Within PET-MAD-S 1.6 (machine-learned potential), Si2GeC (space group P-4m2) is found to have a V/N of 15 Å3/atom.
A Pb substitutional on In in InAlO₃ (space group R3c) (site fraction 1/8) was studied in RPBE, where its net magnetic moment of the simulation cell (spin only) equals 0.926 μ_B and its highest spin moment of any atom equals 0.210 μ_B.